Computed values

CaAlSiN3 [P21], neutral O interstitial, 36-atom cell by PBEsol+D3 => theoretical largest eigenvalue gap in the neighborhood of the Fermi level 3.514 eV, theoretical occupied-unoccupied gap 3.514 eV; vs expt.: undoped CaAlSiN3 (Cmc21): optical gap 5.3 eV (powder, absorption edge, approximate, diffuse reflection)
MgBrAt [#12] by r2SCAN+D3(BJ) => volume 32 A^3/atom
Fe2Co, (001) film, about 12 Å thick ({110} on the underlying cubic axes), with Mn for the outermost Fe by DFT (PBEsol) => spin polarisation of the electronic states near the Fermi level 9.50 %, maximum local spin moment 2.485 μB
Sr2PbO4-type SnCd2O4, oxygen-site phosphorus (5-fold site), 1 out of 16 by r2SCAN meta-GGA (remark: doubtful: the moment doesn't fit the electron count, so bands are partly filled on this k-mesh) => total spin magnetic moment of the cell 0.501 μB, maximum local spin moment 0.177 μB
ZrTaCSn(11-20) surface [#164], 8.2 Å slab by vdW-DF-C09 (remark: doubtful: it includes the strain energy of another functional's geometry) => specific surface energy 2.4 J/m²
KHBr2 [#140] by PET-MAD-S 1.6 (machine-learned potential) => volume 28 A^3/atom
ZrSe2 [#166], nanosheet, 1 ML by HSE06+D3 => avg. NN distance rNN 2.687 Å, separation of the outermost nuclei along the surface normal 3.131 Å, cell parameter a 3.782 Å
delta-Al3Pd2, palladium-site titanium, 1 out of 18 by MS-PBEl => mean density of states in a window of roughly ±0.4 eV centred on EF 0.310 states/eV per atom